DFT results

With LAK on r2SCAN geometries, we obtain for β-Ga2O3 (C2/m) with substitutional Re_Ga at a concentration of 1.6×10²¹ cm⁻³ (4.17% of Ga sites) (periodic array of neutral dopants, site beside 6 O, at the undoped r2SCAN lattice, site symmetry m, no spin-orbit coupling) (remark: not checked against measurements; dopant states pin the Fermi level, so the carrier count is an estimate) an average majority-spin Re d-level energy in the conduction band above the valence-band edge of 6.67 eV, a bottom of the majority-spin Re d level in the conduction band, above the valence band edge of 6.49 eV, a majority-spin Re d CB resonance, upper edge above Ev of 7.03 eV, a filling fraction of the majority-spin Re d state in the conduction band of 0.0 % and a localization on Re of the majority-spin Re d level in the CB of 36 %.